Calculated properties

Formula	System	Theory	Remark	Result
RuCl(CO) adsorbed on Ru(0001)	-	rev-vdW-DF2	this method missed its lab check	formation energy with Ru(s), CH4(g), H2O(g), HCl(g) and H2(g) as reference species 0.39 eV
CH3C(O)2CC(C)O on Mo(110)	-	RPBE//rev-vdW-DF2	the same calculation in rev-vdW-DF2 missed its lab check; some starts fell apart, so it may be short-lived	ΔE_form with CH4, H2O and H2 gases as the energy reference 6.43 eV
N_O in a-InGaZnO4 (cooling rate 3 K/ps)	O site with d(O–Ga) = 1.88 Å, d(O–Zn) = 2.02, 2.10 Å and d(O–In) = 2.29 Å in the defect-free cell, εF at CBM, μ = ½E(N2) and ½E(O2)	DFT-HSE06	a learned potential made the glass; not checked against measurements, and a related check on crystals missed; a single hole may be bound too weakly; one site in one model	energy required to form the defect in charge state 0 4.56 eV
Zn(C2H5) on Ir(111)	-	RPBE//rev-vdW-DF2	the same calculation in rev-vdW-DF2 missed its lab check	formation energy referenced to solid Zn and gas-phase CH4 and H2 0.81 eV
Rh(cyclo[CH2CH2CHCHCH2CHCHCH]) adsorbed on Rh(111) precovered with 4.0 N per nm²	1.01 nm² of surface per periodic cell	r2SCAN+rVV10//rev-vdW-DF2	the same calculation in rev-vdW-DF2 missed its lab check on clean surfaces; the slab's lower magnetic state isn't used	formation energy referenced to solid Rh and gas-phase CH4 and H2 8.21 eV; adsorption energy difference from the bare surface (positive if weaker) 0.00 eV